Computed values

At the DFT-HSE06 level, C12H15N5O5 [P-1, triclinic] shows a calculated least direct gap of 2.71 eV and a calculated band gap with spin-orbit coupling of 2.66 eV.